{"formula": "Ga₄AlAs₃N₂", "sg": "C2", "case": "P = 4 GPa", "xc": "HISS", "remark": "without LO-TO splitting", "highest Γ-point phonon frequency [cm⁻¹]": 635}